DFT results

ErBi2O4Cl (space group P4/mmm), Bi on Er's site
functional: r2SCAN with HSE06 band edges
remark: further charges may be stable
non-4f unpaired-electron count for net charge +2: 0.00
non-4f unpaired-electron count for net charge +1: 1
non-4f unpaired-electron count for net charge 0: 0.00

β-RuP4 (space group P-1), S on P's site, site 2i at 0.27 0.43 0.45, in the growth that favours it most
functional: r2SCAN with HSE06 band edges
remark: further charges may be stable
defect formation energy ΔHD,q (q = +1, EF = EV): -0.32 eV
defect formation energy ΔHD,q (q = 0, EF = EV): 1.59 eV

Cs₂RbBiF₆ (space group No. 225), (100) face, F-terminated, with 2 Cs beneath, from the bulk band edges
functional: r2SCAN
ionization potential (IP): 5.6 eV

niobium nitride (NbN) (space group No. 109), (103) face, Nb-terminated, with NbN beneath, from the bulk band edges
functional: r2SCAN
E_vac − E_CBM: 4.0 eV